Simulation summary

Calculations on copper indium telluride [I-42d] with evGW0@r²SCAN yield a calculated max. energy gap near E<sub>F</sub> of 0.509 eV and a calculated HOMO-LUMO gap of 0.509 eV. As measured, CuInTe2 (I-42d) has a band gap of 1.01 eV (chalcopyrite).